Compound & Space group & Case & Functional & Calculated band-gap energy [eV] \\
\hline
orthorhombic Te$_2$MoO$_9$ & Cmmm, orthorhombic & cell parameters taken from W$_2$MoO$_9$ & PW91 & 0.0 \\